First-principles data

At the hybrid DFT (HSE06) level, a neutral vacant palladium site in CaPtPdGa₂ (I4̄m2, no. 119) (25-atom cell, chemical potentials of the pure elements) (remark: doubtful: it includes the strain energy of another functional's geometry) shows a formation energy of 1.29 eV.

At the HSE12s level, the (110) face of Cu₂O (Cmcm, no. 63) (t_film = 13.1 Å) shows an electron affinity χ of 4.40 eV. Experiment gives Cu2O (Pn-3m) an electron affinity of 3.1 eV (approximate value).

According to DFT (r2SCAN), the (110) face of CaAgGe₂ (Pnma, no. 62) (t_film = 9.2 Å) has a calculated bandgap of 0.00 eV.

At the DFT (PBEsol) level, Ta substituting for W (next to 6 Ti and 8 W) in Ti2W5 (R-3m) (5% Ta) shows a near-Fermi-level density of states (DOS, window half-width ≈ 0.4 eV) of 0.859 states/eV per atom.

At the DFT (PBEsol) level, the (110) surface of Ir2Ni5Ga (Fmmm) (10.4 Å film) shows an E_vac − EF of 5.26 eV.

According to hybrid DFT (HSE06), a (010) surface slab of SrLa₅Ag₆ (film thickness ~8 Å, {110}-oriented with respect to the parent cubic axes) has a calculated bandgap of 0.00 eV.

At the WC level, a neutral Li interstitial in SrPbTi2O6 (P-1) (40-atom cell) shows a calculated maximum gap around the Fermi energy of 2.603 eV and a calculated electronic gap between occupied and empty levels of 0.000 eV. In the lab, Pb0.5Sr0.5TiO3 (alloy) shows an optical gap of 3.55 eV (film).

According to DFT (PBEsol), Cs2ThIBr5 (I4mm) has an E_form of -1.91 eV per atom.

According to hybrid DFT (HSE06), the (100) face of Ru₃Ir (Pmmn, no. 59) (t_film = 6.4 Å) (remark: doubtful) has a near-Fermi-level density of states (DOS, window half-width ≈ 0.2 eV) of 0.641 states/eV per atom.

According to DFT (r2SCAN), Cd₂MgS₃ (Cc, no. 9) has an E_form of -1.08 eV per atom.

At the DFT (r2SCAN) level, the (010) face of CsVO₃ (Pbcm, no. 57) (t_film = 12.1 Å) shows a surface energy of 0.19 J/m^2.

According to DFT (PBEsol), silicon-site gallium in SnGe₃Si₂N₈ (R3̄m, no. 166) (1-in-4 replacement) (remark: doubtful: the moment doesn't fit the electron count, so bands are partly filled on this k-mesh) has a total magnetic moment per cell of 0.887 μB and a largest single-site spin moment (m_max) of 0.098 μB.